First-principles data

Crystal	Case	Method	N(E) within ~0.4 eV of EF [states/eV per atom]	Spin polarization near the Fermi level [%]	Largest atomic spin magnetic moment [Bohr magnetons]
Ti₂ZrMoTe₈	two-dimensional crystal	mBEEF	0.328	18.13	1.987